Calculated properties

## β-Si3N4(0001) with 6.0 NH2 and 6.0 NH per nm², surface N atom (bonded to 2 Si, and to Hf of the adsorbate; 1.4 Å below the adsorbate-free surface's top heavy atom) beside the adsorbed product of the step Hf-N-H* + TiCl4 → Hf-N-TiCl3* + HCl (earlier: HfCl4 binds at N-H and loses Cl as HCl, then NH3 replaces the grafted group's Cl with NH2, releasing HCl (three times)), coverage 0.67 per nm²
HSE06 ΔSCF on r2SCAN+rVV10 geometries results
remark: its lab check passed, but had no case like this; the product may have lower forms
N 1s core-level binding energy (CLBE, from the surface's pre-adsorption vacuum level, aligned to one measured peak): 399.83 eV
nitrogen 1s core-electron binding energy shift (ΔCEBE) from the same level in the substrate: -0.61 eV

## clean AlN(10-10), surface N atom (bonded to 3 Al, and to Al of the adsorbate; 0.1 Å above the adsorbate-free surface's top heavy atom) beside reacted AlMe2(OiPr) (split into C4H10AlO (on Al and N) and CH3 (on Al)), coverage 0.59 per nm²
PBEsol ΔSCF on r2SCAN+rVV10 geometries results
remark: its lab check passed, but had no case like this; other products may be lower
N 1s core-level binding energy (CLBE, from the surface's pre-adsorption vacuum level, aligned to one measured peak): 401.76 eV
nitrogen 1s core-electron binding energy shift (ΔCEBE) from the same level in the substrate: 0.41 eV

## bare Ru(0001), N atom (bonded to H, C and Si; one of 2 alike) of intact adsorbed SiH2(NHtBu)2, coverage 0.63 per nm²
PBEsol ΔSCF on r2SCAN+rVV10 geometries results
remark: its lab check passed, but had no case like this; at best metastable, as a reacted form is lower
N 1s binding energy (referenced to the Fermi level, calibrated to one measured line): 397.84 eV